{"compound": "F/Pd(111) (single adatom)", "method": "r²SCAN+rVV10", "remark": "not checked against measurements; the slab's magnetism may be an artefact", "E_ads (vs. isolated atom, negative = bound) [eV]": -3.388}
{"compound": "lone Cu adatom on an Zn-doped Cu(111) surface (1/4 of top-layer sites substituted)", "method": "RPBE", "remark": "the same calculation in r2SCAN+rVV10 missed its lab check on metal adatoms; the added element's arrangement is assumed", "E_ads (vs. isolated atom, negative = bound) [eV]": -2.275}
{"compound": "H/Pt(111) (single adatom)", "method": "RPBE", "remark": "not checked against measurements", "E_ads (vs. isolated atom, negative = bound) [eV]": -2.642}
{"compound": "single Cu adatom on Ta(110) covered by one pseudomorphic Mo layer", "method": "RPBE", "remark": "the same calculation in r2SCAN+rVV10 missed its lab check on metal adatoms; the added element's arrangement is assumed", "E_ads (vs. isolated atom, negative = bound) [eV]": -2.801}